Be2Zn3Se4Te in R3m / PET-MAD-S 1.6 (machine-learned potential) / lowest zone-center optical phonon frequency (negative if imaginary) 42.03 cm-1 / isotropic average of the lattice thermal conductivity tensor at 300 K 17.01 W m-1 K-1 / lattice thermal conductivity perpendicular to the c axis at 300 K 19.34 W m-1 K-1 / average κ_L at 300 K (isotopically pure) 18.16 W m-1 K-1
ordered Si0.5Sn0.5 in Cm / DFT-PBEsol / lowest zone-center optical phonon frequency (negative if imaginary) 40.21 cm-1
B5P4Sb in Imm2 / DFT (r2SCAN) / lowest zone-center optical phonon frequency (negative if imaginary) 149.7 cm-1
Li2GaVO4 in I-4 / DFT (r2SCAN) / lowest zone-center optical phonon frequency (negative if imaginary) 203.7 cm-1
CdZn2STe2 in I-4m2, -1.5% uniaxial strain along [001] / hybrid DFT (HSE06) / lowest zone-center optical phonon frequency (negative if imaginary) 41.39 cm-1
Lu2SiS in R-3m, on the lattice of Sc2SiS / DFT-PBEsol / lowest zone-center optical phonon frequency (negative if imaginary) 120.7 cm-1
BaZnO2 in P3121, -3.6% uniaxial strain along [0001], other dimensions held / DFT (r2SCAN) / lowest zone-center optical phonon frequency (negative if imaginary) 81.97 cm-1 / orientationally averaged electronic relative permittivity ε_r,∞ 3.889 / n_avg (long-wavelength limit, mean over directions) 1.972 / Δn (n_e − n_o) 0.005
FeC2N2S2 in C2/m, -0.75% uniaxial strain along [100] / rVV10 (remark: not the ground state) / lowest zone-center optical phonon frequency (negative if imaginary) 113.3 cm-1
CuGePS in R3m, +2.25% shear strain between [1-100] and [11-20] / PET-OMAD-S (machine-learned potential) / lowest zone-center optical phonon frequency (negative if imaginary) 65.76 cm-1
LaPdGa3 in I4mm / hybrid DFT (HSE06) / lowest zone-center optical phonon frequency (negative if imaginary) 74.18 cm-1
BaPdCuGa in R3m, +1.5% biaxial strain in the (0001) plane / DFT (r2SCAN) / lowest zone-center optical phonon frequency (negative if imaginary) 44.55 cm-1
CdI2-type titanium ditelluride, on the lattice of TaTe2 / HSE06+D3(BJ) / lowest zone-center optical phonon frequency (negative if imaginary) 108.6 cm-1